{"formula": "CuIn5S4Se4", "sg": "P-42m", "case": "neutral Se-on-In antisite (next to 4 Se), 28-atom cell, from the pure elements", "xc": "PBEsol", "defect formation energy [eV]": 2.5}
{"formula": "Cs2TcBr6 (110)", "sg": "Fm-3m", "case": "thickness t = 14.8 Å", "xc": "SCAN+rVV10", "work function [eV]": 5.6}
{"formula": "VOBr2", "sg": "Immm", "case": "sheet, 3 layers", "xc": "r2SCAN+D3(BJ)", "mean distance to the nearest neighbour [Å]": 2.168, "height between the outermost atoms [Å]": 16.35, "mean spacing of the layers [Å]": 6.396}
{"formula": "CdTe (010)", "sg": "Pbca", "case": "thickness t = 18.4 Å", "xc": "HISS+SOC", "ionization energy [eV]": 5.8, "lab value": "CdTe (phase not stated): ionisation energy = 5.78 eV (p-type, quoted as hole affinity)"}
{"formula": "HfPtPd2", "sg": "P4/mmm", "case": "neutral antisite Hf on the Pt sublattice (Hf_Pt), 32-atom supercell, elemental reference states", "xc": "PBEsol", "defect formation energy [eV]": 2.7}
{"formula": "SrZnGa", "sg": "P63/mmc", "case": "(11-20) surface, 9.1 Å film", "xc": "HISS+SOC", "remark": "doubtful: it includes the strain energy of another functional's geometry", "surface energy [J/m2]": 0.9}
{"formula": "AuAgIn (110)", "sg": "I4mm", "case": "thickness t = 12.6 Å", "xc": "MVS", "work function [eV]": 4.4}
{"formula": "In2Al2SSe3", "sg": "Pm", "xc": "r2SCAN+D3(BJ)", "density [g/cm³]": 4.385, "mean distance to the nearest neighbour [Å]": 2.433, "lattice constant a [Å]": 6.628, "lattice constant b [Å]": 3.799, "lattice constant c [Å]": 8.596, "β of the conventional cell [°]": 104.8}
{"formula": "Mg2Au2Ag", "sg": "P4/mbm", "case": "neutral Au monovacancy (V_Au), 30-atom supercell, elemental reference states", "xc": "PBEsol", "defect formation energy [eV]": 0.8}
{"formula": "Hf2Pt2S3Se5", "case": "two-dimensional crystal", "xc": "r2SCAN", "remark": "doubtful", "ionization energy [eV]": 5.8}
{"formula": "GeSi7", "sg": "I-42m", "case": "Sb substitutional on Si (Sb_Si) (site 2 of 3), 1 of 28 replaced", "xc": "LDA", "remark": "doubtful: it includes the strain energy of another functional's geometry", "substitution energy [eV]": 0.9}
{"formula": "LiGaPb2O6 (10-10)", "sg": "P-31m", "case": "thickness t = 18.7 Å", "xc": "PBEsol", "ionization energy [eV]": 6.4}
{"formula": "Mg2HgZnS4", "sg": "I-42m", "xc": "WC", "elastic Debye temperature [K]": 258.8}
{"formula": "pyrochlore lanthanum stannate", "case": "Re on the Sn site, site fraction 1/8", "xc": "r2SCAN", "net spin moment of the cell [μB]": 3}
{"formula": "FeMoO4Cl", "sg": "P4/nmm", "case": "two-dimensional crystal, 1L nanosheet", "xc": "TASK", "remark": "not the ground state", "largest spin moment on one atom [μB]": 4.165}
{"formula": "TaTiNb4Ge4", "sg": "P4/m", "xc": "PET-OMAD-S (machine-learned potential)", "bulk modulus [GPa]": 167}
{"formula": "Mo3B2", "sg": "P4/mbm", "case": "Zn substituting for Mo (6-fold site), 1 in 18", "xc": "PBEsol", "density of states within about 0.4 eV of the Fermi level [states/eV per atom]": 0.488}
{"formula": "GeSSe", "sg": "Pmm2", "case": "two-dimensional crystal, 3-layer", "xc": "r2SCAN+rVV10", "remark": "doubtful: the smearing may have much effect on the result", "ionization energy [eV]": 4.2}
{"formula": "Sc5Pd4Si6", "sg": "C2/m", "case": "neutral interstitial O (O_i), 30-atom supercell, elemental reference states", "xc": "OFR2", "remark": "doubtful: it includes the strain energy of another functional's geometry", "defect formation energy [eV]": -3.0}
{"formula": "TiNbVSn", "sg": "F-43m", "case": "neutral antisite Nb on the Ti sublattice (Nb_Ti), 32 atoms per supercell", "xc": "r2SCAN", "remark": "doubtful: the moment doesn't fit the electron count, so bands are partly filled on this k-mesh", "net spin moment of the cell [μB]": 0.816, "largest spin moment on one atom [μB]": 2.091}
{"formula": "MgMoO4", "sg": "C2/c", "case": "two-dimensional crystal, 1L nanosheet", "xc": "HSE06+D3", "ionization energy [eV]": 9.2}
{"formula": "orthorhombic SiS2", "case": "vanadium substitutional on Si, 1 of 12 replaced", "xc": "rVV10", "net spin moment of the cell [μB]": 1, "largest spin moment on one atom [μB]": 0.887}
{"formula": "LaCuO3", "sg": "R-3c", "case": "F substituting for O, 1 in 24", "xc": "r2SCAN+D3(BJ)-ATM", "density of states within about 0.4 eV of the Fermi level [states/eV per atom]": 0.249}
{"formula": "Hf2ZrS4Se2", "case": "neutral S monovacancy (V_S) (site 3 of 4) in a sheet, 27 atoms per supercell", "xc": "r2SCAN", "remark": "doubtful", "net spin moment of the cell [μB]": 0.500, "largest spin moment on one atom [μB]": 0.056}